Simulation summary

Q³ α-cristobalite SiO₂(101) surface (4.9 SiOH nm⁻²), band of the O-H stretch of weakly hydrogen-bonded OH bonded to Hf and Si (one mode per cell) at the reacting site after the step O-HfCl3* + MeOH → O-HfCl2(OMe)* + HCl (earlier: HfCl4 binds at O-H and loses Cl as HCl), 1.6 nm² cell
functional: PBEsol
remark: the product may have lower forms
mean length of the stretching bonds: 0.987 Å